HSE gives V_O with added N near the a-Al2O3/a-In3GaZn2O8 interface (0.6 Å into the amorphous In3GaZn2O8 from interface 2) (remark: one site in one model; a lower structure may be missing; includes a wider rearrangement of the stack; not checked against measurements) an energy change on passivation, atoms exchanged with N2 molecules, Fermi level at midgap of amorphous In3GaZn2O8 (negative if exothermic) of 1.65 eV and a passivation reaction energy with NH3 as source and 3/2 H2 as by-product, E_F at mid-gap of amorphous In3GaZn2O8 (negative if exothermic) of 2.77 eV.
r²SCAN gives an O vacancy with added N near the interface of amorphous Al2O3 on amorphous InGaZnO4 (1.5 Å into the amorphous InGaZnO4 from interface 1) (remark: one site in one model; a nearby site is lower; a lower state of another sort isn't counted; a lower structure may be missing; not checked against measurements) an energy change on passivation, atoms exchanged with N2 molecules, Fermi level at midgap of amorphous InGaZnO4 (negative if exothermic) of 2.18 eV and a passivation reaction energy with NH3 as source and 3/2 H2 as by-product, E_F at mid-gap of amorphous InGaZnO4 (negative if exothermic) of 3.17 eV.
HSE gives V_O with added N near the a-HfO2/a-In2O3 interface (1.3 Å into the amorphous In2O3 from interface 1) (remark: one site in one model; a nearby site is lower; a lower state of another sort isn't counted; a lower structure may be missing; includes a wider rearrangement of the stack; an unsure charge correction; not checked against measurements) an energy change on passivation, atoms exchanged with N2 molecules, Fermi level at midgap of amorphous In2O3 (negative if exothermic) of -0.39 eV and a passivation reaction energy with NH3 as source and 3/2 H2 as by-product, E_F at mid-gap of amorphous In2O3 (negative if exothermic) of 0.72 eV.
HSE predicts that a near-interface O vacancy with N incorporated in an amorphous Al2O3/bixbyite In2O3(001) stack (1.9 Å into the amorphous Al2O3 from interface 1) (remark: one site in one model; includes a wider rearrangement of the stack; a lower structure may be missing; not checked against measurements) has a passivation reaction energy E_r w.r.t. molecular N2, with the Fermi level midway between the VBM and CBM of In2O3 in the bixbyite structure (negative values exothermic) of 3.96 eV and a passivation reaction energy (negative if exothermic) from NH3, releasing 3/2 H2 (Fermi level at mid-gap of bixbyite In2O3) of 5.08 eV.
HSE gives V_O with added N near the a-SiO2/a-InGaZnO4 interface (1.6 Å into the amorphous SiO2 from interface 1) (remark: one site in one model; not checked against measurements) an energy change on passivation, atoms exchanged with N2 molecules, Fermi level at midgap of amorphous InGaZnO4 (negative if exothermic) of 3.10 eV and a passivation reaction energy with NH3 as source and 3/2 H2 as by-product, E_F at mid-gap of amorphous InGaZnO4 (negative if exothermic) of 4.22 eV.